Computed values

cubic hafnium monocarbide (Fm-3m), rhenium diffusing by the vacancy mechanism, on the Hf sublattice, in a pair with one Hf vacancy by RPBE on r2SCAN geometries (remark: not checked against measurements; a lower path may be missing; activation energies built on it missed their lab check) -> 3D migration barrier 5.19 eV, energy of the highest solute–vacancy exchange transition state above the lowest-energy solute–vacancy pair 5.12 eV
tetragonal Nb4N3 (I4/mmm), migration of the molybdenum interstitial by PBEsol on r2SCAN geometries (remark: not checked against measurements; a lower path may be missing) -> 3D migration barrier 2.93 eV, highest saddle-point energy along the Mo diffusion path relative to bulk Mo 9.99 eV
tetragonal Ta4N5 (I4/m), migration of the yttrium interstitial by RPBE on r2SCAN geometries (remark: not checked against measurements; a lower path may be missing) -> activation energy for migration in the [001] direction 4.64 eV, E_m (3D), upper bound 4.80 eV, highest saddle-point energy along the Y diffusion path relative to bulk Y 5.00 eV
diffusion of the pair of substitutional Ti and a vacancy on Al sites in bulk θ-CuAl2 by r2SCAN meta-GGA (remark: not checked against measurements) -> migration energy (E_m) 1.50 eV
diffusion of the pair of substitutional Zn and a vacancy on Si sites in bulk C54 TiSi2 by RPBE (remark: not checked against measurements) -> migration energy (E_m) 0.86 eV
diffusion of the interstitial B in bulk L12 Al3Sc by r2SCAN meta-GGA (remark: not checked against measurements) -> migration energy (E_m) 1.74 eV
cubic ScAl (Pm-3m), cadmium diffusing by the vacancy mechanism, on the Al sublattice, in a pair with one Al vacancy by RPBE on r2SCAN geometries (remark: not checked against measurements; the whole cell distorts, so it may depend on the cell's size; an upper bound; activation energies built on it missed their lab check) -> 3D migration barrier 2.44 eV, energy of the highest solute–vacancy exchange transition state above the lowest-energy solute–vacancy pair 2.19 eV
diffusion of the interstitial O along the coincidence interface of RuAl(110) with N-terminated TiN(111), surface cell ratio 13:21, misorientation 11.3°, ε1 = 1.7% and ε2 = -1.2% in TiN by r2SCAN meta-GGA (remark: this method missed its lab check; an idealized interface; metastable, as the host can rebuild around the defect) -> migration barrier E_m, [001] direction 1.75 eV, migration barrier E_m, [1-10] direction 1.75 eV, migration barrier along the easiest direction, referenced to bulk 0.16 eV, migration barrier in the easiest direction minus the bulk's, plus the segregation energy -0.45 eV